Computed values

Mg3SSe2 in P-6m2 was studied in PBE, where its electron band mass equals 0.43 m0.

Within GLLB-SC, Pt1 S8 Sn3 in R-3m is found to have an electron band mass of 0.55 m0.

Within GLLB-SC, YScGa4N6 in Cm is found to have an electron band mass of 0.38 m0.

Within PBEsol, Al2 Ga1 In3 N6 in P3m1 is found to have an electron band mass of 0.11 m0.

Al2 As1 Sb1 in P-4m2 was studied in PBE, where its electron band mass equals 0.11 m0.

Within PBEsol, Al2 La1 Lu1 O6 in I-42m is found to have an electron band mass of 0.72 m0.

FeAsS in P21/c (+2.25% shear strain between [100] and [010]) was studied in rSCAN, where its electron band mass equals 2.89 m0.

Within PBEsol, Nb1 O8 Si2 Y1 in I-4m2 (remark: doubtful) is found to have an electron band mass of 2.23 m0.

Within r2SCAN, Ge3 O4 Sn1 in Pm is found to have an electron band mass of 0.54 m0.

InGaAl6N8 in C2/m was studied in PBE, where its electron band mass equals 0.36 m0.

TaNb3N4 in Pmm2 was studied in WC, where its electron band mass equals 0.46 m0.

Within PBEsol, Zr3Si3N8 in C2 is found to have an electron band mass of 0.65 m0.

Within MS2, an ultrathin sheet of Cd1 O2 Pb1 is found to have an electron band mass of 0.67 m0.

Within PBE, Al2 In1 O6 Sc1 in R3 is found to have an electron band mass of 0.42 m0.

Within WC, silver selenide in Pn-3m is found to have an electron band mass of 0.27 m0. When Ag2Se (P212121) is measured, the electron mass is 0.12 m_e.

Within GLLB-SC, Ge2 Se1 Sn2 Te3 in Cm (uniaxial strain ε = -0.75% along [001]) (remark: doubtful) is found to have an electron band mass of 0.22 m0.